DFT results

Task: estimate the DFT (PBEsol) result for neutral Cu at an interstitial site in K2N4TiW [I-4] (pure-element reservoirs, 40-atom supercell).
Answer: defect formation energy 2.42 eV